{"compound": "Si-II(001) surface", "system": "thickness t = 7.9 Å", "method": "PBEsol", "remark": "doubtful: it includes the strain energy of another functional's geometry", "E_surf [J m-2]": 1.13, "observed": "Si (Fd-3m): surface energy = 1.24 J/m²"}
{"compound": "rock-salt VC", "space_group": "Fm-3m", "system": "(001) surface, 6.2 Å film", "method": "r²SCAN", "remark": "doubtful: it includes the strain energy of another functional's geometry", "E_surf [J m-2]": 1.33, "observed": "VC (Fm-3m): mean surface energy = 1.35 J/m²"}
{"compound": "corundum-type In2O3", "space_group": "R-3c", "system": "(0001) surface, 14.5 Å film", "method": "PBEsol", "E_surf [J m-2]": 1.21}
{"compound": "rock-salt PbSe", "space_group": "Fm-3m", "system": "(110) surface, 14.9 Å film", "method": "LDA", "E_surf [J m-2]": 0.55}
{"compound": "VZrSi2(100) surface", "space_group": "#31", "system": "thickness t = 7.3 Å", "method": "WC", "remark": "doubtful: it includes the strain energy of another functional's geometry", "E_surf [J m-2]": 2.02}
{"compound": "Al3GaInAs5(100) surface", "space_group": "#44", "system": "thickness t = 8.1 Å", "method": "PET-OMAD-S (machine-learned potential)", "E_surf [J m-2]": 0.68}
{"compound": "wurtzite GaAs(10-10) surface", "space_group": "#186", "system": "thickness t = 14.0 Å", "method": "SevenNet-0 (machine-learned potential)", "E_surf [J m-2]": 0.48, "observed": "GaAs (zinc-blende, F-43m): surface energy = 0.86 J/m² ((110) face)"}
{"compound": "Cu2O(111) surface", "space_group": "#224", "system": "thickness t = 4.9 Å", "method": "PBE", "remark": "doubtful: it includes the strain energy of another functional's geometry", "E_surf [J m-2]": 0.69}
{"compound": "GaScN2(10-10) surface", "space_group": "#166", "system": "thickness t = 3.6 Å", "method": "LDA", "remark": "doubtful: it includes the strain energy of another functional's geometry", "E_surf [J m-2]": 1.98}
{"compound": "MnP-type CrP(010) surface", "system": "thickness t = 6.0 Å", "method": "PBE", "remark": "doubtful: it includes the strain energy of another functional's geometry", "E_surf [J m-2]": 2.11}
{"compound": "LaNaOSe(11-20) surface", "space_group": "#160", "system": "thickness t = 4.0 Å", "method": "PBE+D3", "remark": "doubtful: it includes the strain energy of another functional's geometry", "E_surf [J m-2]": 0.63}
{"compound": "KAgTe", "space_group": "P4/nmm", "system": "(100) surface, 9.4 Å film", "method": "r2SCAN+D4", "remark": "doubtful: it includes the strain energy of another functional's geometry", "E_surf [J m-2]": 0.38}
{"compound": "NiCo2Fe3(010) surface", "space_group": "#65", "system": "thickness t = 5.8 Å", "method": "EAM (force field)", "E_surf [J m-2]": 1.73}
{"compound": "Cu5Au(001) surface", "space_group": "#10", "system": "thickness t = 19.3 Å", "method": "PBE", "E_surf [J m-2]": 1.42}
{"compound": "WC-type NbN(11-20) surface", "system": "thickness t = 8.8 Å", "method": "PBEsol", "E_surf [J m-2]": 3.22}
{"compound": "In3P2As", "space_group": "P3m1", "system": "(11-20) surface, 4.2 Å film", "method": "r²SCAN", "E_surf [J m-2]": 0.54}
{"compound": "Cu5Ni(010) surface", "space_group": "#12", "system": "thickness t = 3.8 Å", "method": "r²SCAN", "remark": "doubtful: it includes the strain energy of another functional's geometry", "E_surf [J m-2]": 1.87}
{"compound": "NiCu3(111) surface", "space_group": "#221", "system": "thickness t = 4.1 Å", "method": "MEAM (force field)", "E_surf [J m-2]": 1.23}
{"compound": "InAlSbBi(11-20) surface", "space_group": "#160", "system": "thickness t = 9.2 Å", "method": "PBE", "E_surf [J m-2]": 0.35}
{"compound": "NiCoSi4(11-20) surface", "space_group": "#166", "system": "thickness t = 5.7 Å", "method": "PBEsol", "E_surf [J m-2]": 1.85}
{"compound": "LuKF4(11-20) surface", "space_group": "#166", "system": "thickness t = 7.7 Å", "method": "MACE-MPA-0 (machine-learned potential)", "E_surf [J m-2]": 0.35}
{"compound": "AgCo(11-20) surface", "space_group": "#187", "system": "thickness t = 8.1 Å", "method": "CHGNet 0.3.0 (machine-learned potential)", "E_surf [J m-2]": 0.53}
{"compound": "rocksalt AlAs(001) surface", "system": "thickness t = 13.1 Å", "method": "optB88-vdW", "remark": "doubtful: it includes the strain energy of another functional's geometry", "E_surf [J m-2]": 0.54}
{"compound": "BiTl(110) surface", "space_group": "#216", "system": "thickness t = 9.9 Å", "method": "PBE", "E_surf [J m-2]": 0.17}
{"compound": "CrB-type ScSi", "space_group": "Cmcm", "system": "(001) surface, 12.7 Å film", "method": "PET-MAD-S 1.6 (machine-learned potential)", "E_surf [J m-2]": 1.48}
{"compound": "Al2Ga3As5(11-20) surface", "space_group": "#160", "system": "thickness t = 4.1 Å", "method": "PET-OMAD-S (machine-learned potential)", "E_surf [J m-2]": 0.60}
{"compound": "NbInSi2(11-20) surface", "space_group": "#160", "system": "thickness t = 3.4 Å", "method": "LDA", "remark": "doubtful: it includes the strain energy of another functional's geometry", "E_surf [J m-2]": 1.18}
{"compound": "TiZrGeSi3(100) surface", "space_group": "#5", "system": "thickness t = 8.7 Å", "method": "PBE", "E_surf [J m-2]": 1.47}
{"compound": "Cd2NF(11-20) surface", "space_group": "#166", "system": "thickness t = 6.9 Å", "method": "PBEsol", "E_surf [J m-2]": 0.98}
{"compound": "W(111) surface", "system": "thickness t = 5.5 Å", "method": "PBE", "E_surf [J m-2]": 3.55, "observed": "W (Im-3m): mean surface energy = 2.9 J/m² (crystal-vapour)"}
{"compound": "MnP-type RhGe(001) surface", "system": "thickness t = 6.5 Å", "method": "PET-OMat-S (machine-learned potential)", "E_surf [J m-2]": 1.36}
{"compound": "ScAlO3", "space_group": "R-3", "system": "(11-20) surface, 5.1 Å film", "method": "MACE-MPA-0 (machine-learned potential)", "E_surf [J m-2]": 1.36}